DFT results

cleavage of the HfCl$_{2}$(NH$_{2}$)–Cl bond in gas-phase HfCl$_{3}$(NH$_{2}$)
functional: PBE0-D3(BJ)//ωB97X-D3(BJ)
remark: not checked against measurements
bond cleavage energy at 0 K: 5.22 eV

the gas-phase dissociation O2 → O + O, parent molecule: oxygen
functional: CCSD(T)//ωB97X-D3(BJ)
remark: not checked against measurements
bond cleavage energy at 0 K: 5.00 eV

the gas-phase dissociation 2-C5F8 → C2F5 + CF3CC, parent molecule: octafluoro-2-pentyne
functional: B2GP-PLYP-D3(BJ)//ωB97X-D3(BJ)
remark: not checked against measurements
bond cleavage energy at 0 K: 5.29 eV

gas-phase dissociation TiCp(NH2)3 → Ti(NH2)3 + Cp
functional: ωB97M-V//ωB97X-D3(BJ)
remark: not checked against measurements
bond cleavage energy at 0 K: 3.15 eV

the gas-phase dissociation Ir(OMe) → Ir + OCH3
functional: r2SCAN-D4//ωB97X-D3(BJ)
remark: not checked against measurements
bond cleavage energy at 0 K: 2.97 eV

gas-phase MgI(OH) fragmentation yielding MgI and OH
functional: PBE0-D3(BJ)//ωB97X-D3(BJ)
remark: not checked against measurements
bond cleavage energy at 0 K: 4.34 eV

gas-phase dissociation BF3(thf) → BF3 + THF, thf: tetrahydrofuran
functional: B2GP-PLYP-D3(BJ)//ωB97X-D3(BJ)
remark: not checked against measurements
bond cleavage energy at 0 K: 0.71 eV

cleavage of the VF$_{3}$–F bond in gas-phase VF$_{4}$
functional: r2SCAN-D4//ωB97X-D3(BJ)
remark: not checked against measurements; a structure keeps a stray imaginary mode
bond cleavage energy at 0 K: 5.05 eV